Computed values

W(110)-(2×1) with 0.5 ML of O in threefold hollow sites, surface W atom (bonded to O and 10 W, and to N of the adsorbate; 1.0 Å below the adsorbate-free surface's top heavy atom; one of 2 alike) beside the adsorbed product of the step Ti(NMe2)4 → Ti(NMe2)3* + NMe2*, adsorbate coverage of 0.88 per nm² by r2SCAN ΔSCF on r2SCAN+rVV10 geometries (remark: its lab check passed, but had no case like this; the product may have lower forms) → BE(W 4f7/2) relative to the Fermi edge with single-line experimental calibration 31.53 eV, W 4f7/2 chemical shift referenced to the substrate's own W 4f7/2 line 0.14 eV, initial-state part of BE(W 4f7/2) − BE(substrate W 4f7/2) 0.30 eV, relaxation contribution to the W 4f7/2 chemical shift with respect to the substrate peak -0.16 eV